Computed values

Cu2CaO4 in I41/a, no. 88 by r²SCAN -> theoretical smallest direct gap 1.021 eV
As3SbSe2Te4 in R3m, no. 160 by vdW-DF-cx -> theoretical smallest direct gap 0.235 eV